First-principles data

TaCl5 adsorbed on Cl-precovered (7.2 nm⁻²) Al-terminated Al3Ta(110), simulation cell of 1.4 nm² in the surface plane
functional: r2SCAN+rVV10//rev-vdW-DF2
remark: the same calculation in rev-vdW-DF2 missed its lab check on clean surfaces; the surface itself rearranges; the layer rearranges into a lower form than its reference; may include a further rebuilding of the surface
E_ads (negative if bound): -0.70 eV

β-Si3N4(0001) with 6.0 NH2 and 6.0 NH per nm², reaction N-H* + InCl3 → N-InCl2* + HCl (first ligand exchange), 1.50 nm² cell
functional: r2SCAN+rVV10
remark: this method missed its lab check on barriers
activation energy from the adsorbed state: 0.80 eV
energy of the activated complex with the isolated reactants taken as zero: -1.23 eV
Ea,rev from an intermediate: 0.33 eV
overall barrier for reaction and desorption, taken as the largest uphill energy difference from any earlier to any later state: 1.85 eV

In2O3 in the amorphous phase, O atom (bonded to 3 In; to 4 In without the defect; 3.37 Å from the defect) at an O vacancy (charge +2; the missing O was bonded to 4 In; nearest metals In at 2.5 Å, In at 2.5 Å, In at 2.5 Å, In at 2.7 Å and In at 3.5 Å)
functional: HSE06 on r2SCAN geometries
remark: such values missed their lab check; a learned potential made the glass
¹⁷O quadrupolar coupling constant C_Q: 5.42 MHz

GaN, Cd substitutional on Ga next to a Zn substitutional on Ga, overall spin moment 1 μB when the defect charge is -1, 0 μB when it is -2, metastable arrangement when it is -2
functional: r2SCAN + one-dimensional multiphonon theory with HSE06 coupling
remark: the pair isn't bound at some charges; from an extrapolated curve; other routes probably dominate; such values missed their lab check badly, and real capture can be far faster
hole trapping cross-section at 300 K, direct multiphonon mechanism, trap charge -2 before capture: 1e-15 cm²

amorphous phase of In-Ga-Zn-O with 3:2:1 cation stoichiometry, In atom (neighbours O at 2.05, 2.10, 2.12, 2.14 and 2.19 Å; nearest metal Ga at 3.09 Å; 3.77 Å from the defect) at an O vacancy holding one H (charge 0; as H on metal; the missing O was bonded to 1 In, 1 Ga and 2 Zn; nearest metals Zn at 1.9 Å, Ga at 1.9 Å, Zn at 2.4 Å, In at 2.4 Å and Ga at 2.6 Å)
functional: r²SCAN
remark: a learned potential made the glass; this form is never the stable one in HSE06
l = 0 component of the spin population in the atom's PAW augmentation sphere: 0.001 electrons
atomic p spin population (PAW sphere): 0.001 electrons
d component of the site-projected spin magnetisation (PAW sphere): 0.001 electrons

wurtzite AlN in P63mc, O on N's site next to interstitial H, net spin 0 μB at charge +2 and 1 μB at charge +1, in a metastable form at charge +2
functional: HISS
remark: one charge is never the lowest (negative U); the pair isn't bound at some charges; the carrier changes its orbital on the way; one vibration describes it poorly; from an extrapolated curve; such barriers missed their lab check, and real ones can be far lower
classical electron capture barrier at charge +2 from the configuration coordinate diagram: 0.02 eV
electron capture barrier from Marcus theory (initial charge state +2): 0.06 eV
non-radiative hole-capture barrier by Marcus theory, starting from charge state +1: 0.01 eV

transition structure for the gas-phase insertion reaction between SiBr4 and SiHCl to give SiHBrClSiBr3, on the singlet surface
functional: ωB97X-D3(BJ)
d(Si–Br) of the breaking bond: 2.28 Å
Mayer bond order (MBO) of the Si–Br bond being broken: 0.95
forming Si–Si bond length: 2.74 Å
Mayer bond order for the newly forming silicon–silicon bond: 0.46
incipient Si–Br bond distance: 2.63 Å
MBO(Si···Br) for the bond being formed: 0.48

polar orthorhombic HfO2 in #29, N substitutional on O next to a N substitutional on O, energetically preferred configuration in each charge state
functional: r²SCAN
remark: not checked against measurements
relaxation volume (charge state +3, electron reservoir at the VBM): 11.3 Å3
relaxation volume in charge state +3 with the Fermi level at the conduction band minimum: 16.7 Å3